DFT results

[hybrid DFT (HSE06)] cobalt iron silicide (Co2FeSi) (space group Fm-3m), -3.6% uniaxial strain along [001]: magnetic moment = 1.50 μB/atom; vs experiment: unstrained Co2FeSi (L2_1 Heusler, Fm-3m): saturation moment per atom = 1.5 μB
[r²SCAN+SOC] magnesium nickel oxide (Mg2NiO3) (space group Immm), -1.5% uniaxial strain along [100]: magnetic moment = 0.00 μB/atom
[DFT (PBEsol)] intermetallic CoPd7 (space group Fm-3m) (remark: doubtful): magnetic moment = 0.50 μB/atom
[DFT (PBEsol)] Mg3Ru2Ag (space group P4/mmm): magnetic moment = 0.22 μB/atom
[r²SCAN+rVV10] cobalt silicide (Co2Si) (space group Fm-3m), +2% biaxial strain in the (001) plane: magnetic moment = 0.36 μB/atom
[HSEsol] hafnium vanadium iodide (HfVI6) (space group C2/m), +1.5% biaxial strain in the (0001) plane, other dimensions held: magnetic moment = 0.00 μB/atom
[hybrid DFT (HSE06)] barium ruthenium lead oxide (BaRuPb2O6) (space group R-3): magnetic moment = 0.20 μB/atom
[PBEsol+SOC] intermetallic V2AlZn5 (space group C222): magnetic moment = 0.56 μB/atom